Computed values

Task: estimate the DFT (r2SCAN) result for MgIn8Sn2 [C2/m].
Answer: interband ε2 (3 eV) 9.6 and interband ε2 (5 eV) 2.2

Task: estimate the DFT (r2SCAN) result for lithium-intercalated graphite (C6Li).
Answer: volume 8 Å³ per atom

Task: estimate the DFT (r2SCAN) result for ZrMn2C2 [P-3m1].
Answer: largest spin moment within a sphere 1.83 μB

Task: estimate the r2SCAN+rVV10 result for Ba2Bi4Mg2Th [C2/m].
Answer: bulk modulus 40 GPa

Q: What does DFT (r2SCAN) give for ZrTi2AgN [P4/mmm]?
A: The permittivity at 633 nm (ε1) is 1.1 and the permittivity at 633 nm (ε2) is 20.

Task: estimate the DFT (r2SCAN) result for β-SnF2 [P212121].
Answer: electrons per atom (filled shells, Sn 5s) 1.7, band centre from the valence band top (filled shells, Sn 5s) -3.29 eV, electrons per atom (filled shells, Sn 5p) 0.9, band centre from the valence band top (filled shells, Sn 5p) -3.42 eV, electrons per atom (filled shells, F 2p) 5.6 and band centre from the valence band top (filled shells, F 2p) -4.21 eV

Task: estimate the r2SCAN+U shifted to the HSE06 gap result for GeMnO6Sn [P42nm].
Answer: refractive index at long wavelengths 2.23, electronic permittivity 4.98, refractive index at 589 nm 2.33, birefringence at long wavelengths 0.131, birefringence at 589 nm 0.134 and onset of direct absorption at 1 per μm 3.32 eV

Task: estimate the r2SCAN shifted to the HSE06 gap + SOC result for PPbRbS4 [P212121].
Answer: onset of direct absorption at 1 per μm 3.02 eV, calculated onset above band gap 0.13 eV, onset of direct absorption at 10 per μm 3.37 eV, direct absorption at 589 nm 0.00 per μm and efficiency of an ideal solar cell 0.5 μm thick by direct absorption 3.9 %

Task: estimate the r2SCAN+rVV10 result for C6H22N4O16P4Zn4 [P-1].
Answer: mean Bader basin volume (N) 11.4 Å³, mean Bader basin volume (H) 3.9 Å³, mean Bader basin volume (Zn) 10.5 Å³, mean Bader basin volume (C) 7.7 Å³, mean Bader basin volume (P) 2.8 Å³ and mean Bader basin volume (O) 15.5 Å³

Task: estimate the r2SCAN + SOC result for Fe3Ni [I4/mmm].
Answer: orbital moments (spins along c, Ni) 0.052 μB and orbital moments (spins along a, Ni) 0.062 μB

Q: What does r2SCAN+rVV10 give for Ca3Rh2Bi3 [Cmcm]?
A: The interband ε2 (0.5 eV) is 36, the interband ε2 (0.75 eV) is 25, the interband ε2 (1 eV) is 16, the interband ε2 (1.25 eV) is 13, the interband ε2 (1.5 eV) is 15 and the interband ε2 (2 eV) is 14.

Q: What does DFT (r2SCAN) give for AuCu3Pd2 [P4/mmm]?
A: The volume is 14 Å³ per atom.

Task: estimate the DFT (r2SCAN) result for Ru4Ta3Ti [Pmmm].
Answer: nearest neighbours (Ti–Ru) 2.65 Å and nearest neighbours (Ta–Ru) 2.71 Å

Task: estimate the r2SCAN+U result for FeO5PaRb [C2/c].
Answer: largest spin moment within a sphere 3.18 μB

Task: estimate the r2SCAN+U result for Br6CaNaPu [P-31c].
Answer: volume 34 Å³ per atom

Q: What does DFT (r2SCAN) give for GeLaRu [P4/nmm]?
A: The formation energy is -0.7 eV per atom.

Q: What does r2SCAN+U give for AgCdO5Pu [C2/c]?
A: The net magnetic moment is 0.0 μB per atom.

Task: estimate the r2SCAN shifted to the HSE06 gap result for antifluorite Li2Te.
Answer: refractive index at long wavelengths 2.19, electronic permittivity 4.79, refractive index at 589 nm 2.30, Abbe number 15, onset of direct absorption at 1 per μm 4.01 eV and calculated onset above band gap 0.81 eV

Task: estimate the DFT (r2SCAN) result for GdNbO4 [P2/c].
Answer: mean Bader basin volume (Gd) 13.8 Å³, mean Bader basin volume (Nb) 9.4 Å³ and mean Bader basin volume (O) 13.1 Å³

Task: estimate the r2SCAN+rVV10 shifted to the HSE06 gap result for AgNaNpSe3 [Cmcm].
Answer: calculated onset above band gap 0.25 eV, onset of direct absorption at 10 per μm 2.22 eV, direct absorption at 589 nm 3.0 per μm and efficiency of an ideal solar cell 0.5 μm thick by direct absorption 19.9 %

Q: What does hybrid DFT (HSE06) give for LiO3RaY [Cmcm]?
A: The calculated band gap is 4.6 eV.

Q: What does DFT (r2SCAN) give for CaPt2Ti [P4/mmm]?
A: The plasma frequency is 4.71 eV, the rms Fermi velocity is 4.86 ×10⁵ m/s, the resistivity times mean free path is 12.2 ×10⁻¹⁶ Ω m², the lowest plasma frequency is 3.35 eV, the highest plasma frequency is 5.26 eV and the resistivity times mean free path along best axis is 10.7 ×10⁻¹⁶ Ω m².

Task: estimate the DFT (r2SCAN) result for Nb3NiRu2 [Cmmm].
Answer: field gradient Vzz (Ni) 2.70 ×10²¹ V/m², field gradient's asymmetry (Ni) 0.51, quadrupole coupling size (Ni) 10.6 MHz and highest NQR line (Ni) 5.51 MHz

Task: estimate the r2SCAN+U result for V(CO3)2 [P21/c].
Answer: mean Bader basin volume (V) 6.9 Å³, mean Bader basin volume (C) 3.1 Å³ and mean Bader basin volume (O) 14.2 Å³